Crystal & Space group & System & Theory & Remark & Result \\
\hline
the reaction TiCpCl3* → Ti(cyclo[CCHCHCHCH])Cl3* + H* on Al-terminated γ-TiAl(110) precovered with 6.6 H per nm² & - & 1.37 nm² cell & RPBE//rev-vdW-DF2 & the layer rearranges into a lower form than its reference; the layer has a lower arrangement that the search missed; counts from the reactant's rearranged layer; the top may be too high, as its layer is in a higher form than the reactant's & ETS − EIS, with the adsorbed reactant as initial state 1.59 eV \\
standard-density a-SiO2 network prepared by the bond-switch technique & - & reaction Si-O + H2 → Si-H + H-O of one molecule with one Si-O bond, one scissile bond of 1.64 Å selected for a low-lying transition state, with 4 O around the target Si and 2 Si around the leaving O, whose other bond is at 129° to it & r2SCAN+rVV10 & not checked against measurements; the glass is a bond-switching model & insertion energy of the intact molecule from the gas phase to a site beside the bond in the empty glass -0.12 eV \\
TiTaN2 & I4_1/amd & Zn(Ti) center, alloy with ordered site occupancies & RPBE on r2SCAN geometries & not checked against measurements & dissolution energy of Zn with elemental bulk Zn and Ti as reference states 3.38 eV \\
Hf atom at the Mo/Ta coincidence interface with Mo(110) ∥ bcc Ta(110) & - & one solute per 0.63 nm² of interface, lattice-matched at 9:8 surface cells with a 19.5° twist, mismatch strain of 1.1% and 1.1% taken up by Ta & DFT (PBEsol) & the same calculation in r2SCAN missed its lab check; an idealized interface, with no sites tried inside the Ta; an atom of the conductor has entered the other material & Rice-Wang change in work of separation per solute atom, solute on the Mo fracture surface (negative if embrittling) -0.84 eV \\
OH-saturated 4H-SiC(0001), each outermost Si carrying one OH & - & ordered monolayer of the aminosilane C8H21NSi (O-H* + R-SiMe2(NMe2) → O-SiMe2R* + HNMe2, R = butyl) & BEEF-vdW on rev-vdW-DF2 geometries & not checked against measurements; on the hexagonally stacked one of this polytype's two terraces; a small difference, which magnifies errors & ΔE per added molecule (2.04 → 2.44 molecules/nm², ΔE < 0 favorable) 1.4 eV \\
pristine Pd(111) & - & ordered monolayer of the thiol C12H26S (R-SH → RS* + ½ H2, R = dodecyl) & r2SCAN+rVV10 on rev-vdW-DF2 geometries & this kind of calculation missed its lab check; r2SCAN+rVV10's magnetism here may be an artefact & optimal packing density among 3.81, 4.36 and 5.09 (lowest energy per molecule) 3.81 molecules/nm² \\
InP & F-43m & C on In's site at the P core of the 90° Shockley partial, Burgers vector 1/6⟨112⟩, line along ⟨110⟩, glide plane (111), core structure: glide set, with the double-period reconstruction, one defect per 16.7 Å of line & DFT (r2SCAN) & - & nearest-neighbor distance of C in bulk, q = +1 1.99 angstrom; Löwdin charge of C in the bulk, charge state +1 -0.42 e \\
In-Zn-O in the amorphous phase (In:Zn at. ratio 1:1) & - & O atom (bonded to 4 In; 3.83 Å from the defect) at interstitial H (charge +1; as a hydroxyl; nearest metals Zn at 2.5 Å, Zn at 2.5 Å, In at 2.7 Å, In at 3.0 Å and In at 3.0 Å) & LAK on r2SCAN geometries & such values missed their lab check; a learned potential made the glass & ¹⁷O NMR quadrupolar coupling parameter C_Q 2.19 MHz \\
monoclinic zirconia & - & Cl(O)-Ga(Zr), charge -1, spin 1/2, on the O site with 3 Zr at a mean 2.09 Å, about C1 symmetry, nucleus: Ga with 5 O at 1.90 to 2.11 Å and 1 Cl at 2.34 Å, part of the defect, 4.63 Å from the atom with the most spin & hybrid DFT (HSE06) & this charge is never the stable one; the isotropic part lacks core polarization & smallest-magnitude principal value of the ⁶⁹Ga hyperfine tensor 1.42 MHz; intermediate-magnitude principal value of the ⁶⁹Ga hyperfine tensor 1.64 MHz; ⁶⁹Ga A-tensor eigenvalue of largest magnitude 1.77 MHz \\
α-Al2O3(0001) surface with 15.3 nm⁻² bridging OH groups & - & one impact of a neutral 50 eV Ar atom, perpendicular incidence, path 1.44 Å from H lying 0.8 Å above the top and 0.95 Å from O lying at the top itself, slab temperature 0 K, depths referenced to the highest host atom, positive downward & r2SCAN molecular dynamics & the total energy wasn't well conserved; one trajectory, not a mean & kinetic energy (KE) of the bombarding particle after 0.8 fs 50.03 eV; kinetic energy (KE) of the bombarding particle after 5 fs 49.97 eV; kinetic energy (KE) of the bombarding particle after 9.2 fs 49.11 eV; kinetic energy (KE) of the bombarding particle after 13.4 fs 44.29 eV; kinetic energy (KE) of the bombarding particle after 17.8 fs 32.80 eV; kinetic energy (KE) of the bombarding particle after 18.7 fs 30.45 eV \\
gas–solid reaction 5 Mo(C6H6)2(g) + 3 SiHCl3(g) + 3 H2(g) → Mo5Si3(s) + 10 C6H6(g) + 9 HCl(g) & - & - & ωB97M(2) with measured sublimation enthalpies and rev-vdW-DF2's formation energy of the solid & the same calculation in ωB97M-V missed its lab check & ΔrH(298 K) -2.86 eV \\
a-InGaZnO (In:Ga:Zn = 2:1:3) & - & Ga atom (bonded to 4 O; 3.03 Å from the defect) at an O vacancy (charge 0; the missing O was bonded to 2 In and 1 Zn; nearest metals Zn at 1.3 Å, In at 2.1 Å, In at 2.2 Å, Ga at 2.9 Å and Ga at 3.0 Å) & HSE06 on r2SCAN geometries & such values missed their lab check; a learned potential made the glass; the sign means little, as η is near 1 & C_Q (e²qQ/h) of ⁷¹Ga 9.9 MHz \\
unsupported 4-cation-layer (011) slab cleaved from ferroelectric o-HfO2 (Pca21) & - & polar c axis, 1×2 supercell, 1 O²⁻ added to the positive surface and as many removed from the negative surface per 74 Å² cell, surfaces labeled by the as-cut polarization & one-shot HSE06 on r2SCAN+rVV10 orbitals and geometries & not checked against measurements; the film left that phase as it relaxed, and what it became depends on the search; the bare film is only metastable & energy change relative to the bare film per pair of surface charges added (negative = favorable) -2.711 eV \\
amorphous In-Ga-Zn oxide (In:Ga:Zn = 3:2:1) & - & O atom (bonded to 2 In and 1 Ga; 3.92 Å from the defect) at an O vacancy (charge 0; the missing O was bonded to 1 In, 1 Ga and 1 Zn; nearest metals Zn at 2.1 Å, In at 2.3 Å, Ga at 2.5 Å, Ga at 2.6 Å and Zn at 3.2 Å) & HSE06 on r2SCAN geometries & such values missed their lab check; a learned potential made the glass & ¹⁷O NMR quadrupolar coupling parameter C_Q -3.49 MHz \\
gas-phase reaction of Rh(C2H4)(acac) with H2S to give RhH(C2H4)(acac)(SH) & - & acac: acetylacetonate & ωB97X-D3(BJ) & - & Hirshfeld charge of Rh in the first reactant 0.33 e; length of the sulfur–hydrogen bond that reacts in the second reactant 1.34 angstrom; Mayer's bond order for the reacting sulfur-hydrogen bond in the second-listed reactant 0.99; Hirshfeld charge on S in the second reactant -0.13 e \\
rock-salt magnesium oxide & - & Hg(Mg) center, spin-polarized, total moment 1 μB at charge state +1 and 0 μB at charge state 0 & hybrid DFT (HSE06) & such barriers missed their lab check, and real ones can be far lower & height of the crossing point above the initial-state minimum in the configuration coordinate diagram, hole capture at q = 0 0.00 eV; Marcus barrier for hole capture in charge state 0 0.00 eV \\
zinc blende ZnO with Mn on 4.17% of the cation sites & - & stress-free, one quasi-random Zn46Mn2O48 cell & DFT (r2SCAN) & not checked against measurements & energy relative to the wurtzite phase 17.4 meV per formula unit \\
zinc orthostannate & P4_122 & Ba(Sn) center & DFT (r2SCAN) & - & r_min(Ba–O), charge state q = +3 2.49 angstrom; distance of the Ba atom from the lattice site, charge +3 1.13 angstrom; r_min(Ba–O), charge state q = +1 2.37 angstrom; distance of the Ba atom from the lattice site, charge +1 1.58 angstrom; r_min(Ba–O), charge state q = -1 2.35 angstrom; distance of the Ba atom from the lattice site, charge -1 0.51 angstrom \\
TiN(001)/m-ZrO2(010)/TiN(001) (+5.5 O/nm²) & - & O atom (bonded to 3 Zr at 2.09 to 2.11 Å; 2.8 Å from the defect's centre; 4.7 Å into the monoclinic ZrO2(010) from the electrode's outer plane) at interstitial O (4.3 Å into the monoclinic ZrO2(010) from the electrode's outer plane) in a stack & PBEsol ΔSCF on r2SCAN geometries & atoms' shifts narrowly missed their lab check; one small model of the interface; includes a wider rearrangement of the stack; the oxide's binding energies are probably too high & O 1s XPS peak position in binding energy (EF = 0, calibrated to one measured peak) 530.33 eV \\
atomic O on Rh (211) pre-dosed with MeCp at 1.7 nm⁻² & - & periodic surface cell of 1.78 square nanometres & RPBE//rev-vdW-DF2 & the same calculation in rev-vdW-DF2 missed its lab check on clean surfaces; the layer has a lower arrangement that the search missed & formation energy w.r.t. H2O(g) + H2(g) 0.43 eV \\
the gas-phase ligand exchange Rh(hfac)(CO)2 + Si2H6 → RhH(CO)2 + CF3C(O)CHC(CF3)OSiH2SiH3 & - & hfac: hexafluoroacetylacetonate & transition-state theory with Eckart tunneling on PW6B95-D3(BJ)//ωB97X-D3(BJ) & not checked against measurements & log₁₀[k∞(100 °C)/(cm³ molec⁻¹ s⁻¹)] -29.9; log₁₀[k∞(200 °C)/(cm³ molec⁻¹ s⁻¹)] -26.7; log₁₀[k∞(300 °C)/(cm³ molec⁻¹ s⁻¹)] -24.6; log₁₀[k∞(400 °C)/(cm³ molec⁻¹ s⁻¹)] -23.1 \\
Al3Ir & P6_3/mmc & freestanding 1.07-nm-thick (11-20)-oriented thin film, 5 atomic layers thick, [0001] transport direction, T = 300 K & DFT (r2SCAN) & not checked against measurements & conductance per unit width in the ballistic limit (Fermi energy shifted by -0.2 eV) 3.74 G₀/nm; conductance per unit width in the ballistic limit (Fermi energy shifted by -0.1 eV) 3.40 G₀/nm; conductance per unit width in the ballistic limit (Fermi energy shifted by +0.1 eV) 3.43 G₀/nm; conductance per unit width in the ballistic limit (Fermi energy shifted by +0.2 eV) 3.17 G₀/nm \\
reaction Al(C2H5)2(acac)* → Al(C2H5)2* + acac* on Al/Cu-terminated θ-CuAl2(101) & - & acac: acetylacetonate & optB88-vdW//rev-vdW-DF2 & the same calculation in rev-vdW-DF2 missed its lab check; the barrier may be far too high, as the path may not begin at the reactant's lowest pose; DFT didn't follow the whole path & ETS − EIS, with the adsorbed reactant as initial state 0.75 eV; TS energy vs. gas-phase reactant -0.64 eV \\
ruthenium (0001) bearing a complete H adlayer in the fcc positions & - & B atom (bonded to 4 H, and to 3 Ru of the surface) of intact adsorbed BH3, areal coverage of 0.99 per square nanometer & r2SCAN on r2SCAN+rVV10 geometries & a bond of the surface opens & ground-state Bader charge of B 1.36 e; net Bader charge of the core-ionized boron atom, core-hole charge included -0.28 e; Bader electrons gained by the adsorbate upon core-hole creation (overestimates the charge transfer) 0.85 \\